DFT results

BaBi$_2$Pd$_4$ [P4$_2$/mnm], bismuth-site cadmium (CdBi), 1 in 8
functional: r2SCAN meta-GGA
substitution energy: 0.23 eV

Au$_4$Ca$_5$In [P4/mmm], gold-site platinum (PtAu) (site 2 of 2), 1 in 16
functional: DFT-LDA
remark: doubtful: it includes the strain energy of another functional's geometry
substitution energy: -0.11 eV

In$_3$Pd$_2$ [P-3m1], palladium-site hafnium (HfPd), 1 in 12
functional: HSE06 hybrid DFT
remark: doubtful
substitution energy: 2.51 eV

BMg$_2$Ni$_3$ [R-3m], nickel-site platinum (PtNi), 1 in 12
functional: MS-PBEl
remark: doubtful: it includes the strain energy of another functional's geometry
substitution energy: -0.97 eV

beta1-Ni$_3$Si, nickel-site ruthenium (RuNi), 1 in 24
functional: r²SCAN+rVV10
substitution energy: 0.95 eV

Ru$_2$SnU$_2$ [P4/mbm], tin-site lead (PbSn), 1 in 6
functional: r2SCAN meta-GGA
substitution energy: 0.66 eV

O$_8$Ta$_2$Zn$_3$ [C2/c], tantalum-site cobalt (CoTa), 1 in 4
functional: GGA-PBEsol
substitution energy: 8.44 eV

stannite CdCu$_2$GeTe$_4$, copper-site mercury (HgCu), 1 in 8
functional: HSE06 hybrid DFT
remark: doubtful: it includes the strain energy of another functional's geometry
substitution energy: 0.87 eV

PPt$_3$Sr$_4$ [Pmm2], strontium-site lanthanum (LaSr) (next to 4 P and 3 Pt), 1 in 16
functional: r2SCAN meta-GGA
substitution energy: -0.50 eV

AlInLa [P31m], indium-site germanium (GeIn), 1 in 9
functional: HSE06 hybrid DFT
substitution energy: 0.17 eV

Nb$_2$S$_5$Te$_3$W$_2$ [Pm], niobium-site tantalum (TaNb) (4-fold site), 1 in 4
functional: rVV10
substitution energy: 0.13 eV

CoFeP$_2$Pd$_2$ [P-4m2], palladium-site lithium (LiPd), 1 in 8
functional: r²SCAN+SOC
substitution energy: -0.53 eV